(101)-oriented alpha-cristobalite SiO2 with 4.9 Q3 Si-OH surface sites per nm², band of the torsion of OH bonded to Si (one mode per cell) at the reacting site after the step O-H* + Hf(OiPr)4 → O-Hf(OiPr)3* + iPrOH, 1.6 nm² surface cell; r2SCAN+rVV10 (remark: not checked against measurements; the product may have lower forms); surface-normal component of the infrared intensity per cell 3.5 km/mol
H-terminated Si(100)-(2×1) (one H per dimer atom), band of the C-C stretch of CH2 bonded to C and Si (mixed with the rock of CH3 bonded to C; wag of CH2 bonded to C and Si; the higher in wavenumber of 2 such; one mode per cell) at the reacting site after the step Si-H* + Si(nPr)Cl3 → Si-Si(nPr)Cl2* + HCl, 1.2 nm² surface cell; GGA-PBEsol (remark: not checked against measurements; the product may have lower forms; rough, from few k-points); IIR per cell (in-plane, x + y) 32 km/mol